Simulation summary

We ran DFT (LDA) on a nanosheet of tetragonal lead(II) oxide (3 layers) and found that its ionization potential (IP) is 4.55 eV.

When Sn₃S₅Se (#8) is calculated with PBE+D3(BJ), the E_f is -0.50 eV/atom.

We ran DFT (LDA) on the (001) surface of ZnBi (Pbca) (12.3 Å film) and found that its surface energy γ is 0.29 J/m².

When the (100) surface of AlH3 (Pnnm) (8.1 Å film) is calculated with DFT-PBEsol, the surface energy γ is 0.73 J/m².

We ran DFT-PBEsol on AlSc₂Y₂N₅ (#8) and found that its mean atomic volume is 12.1 Å3/atom.

We ran TPSS on ordered InSe₀.₇₅S₀.₂₅ (#8) and found that its CBM effective mass is 0.11 mₑ.

We ran optB86b-vdW on a (100) slab of silicon carbide (SiC) (#40) (8.6 Å film) and found that its ionization potential (IP) is 5.19 eV. Experiment gives SiC (cubic, F-43m) an ionisation energy of 7 eV (photoemission threshold).

When a (110) film of Li2GaPTe (about 10 Å thick (on the ordered crystal's own axes)) is calculated with DFT-PBEsol, the lattice constant a is 5.045 angstrom, the b is 7.684 angstrom, the mean nearest-neighbour distance is 2.511 angstrom and the vertical distance between the top and bottom atoms is 7.823 angstrom.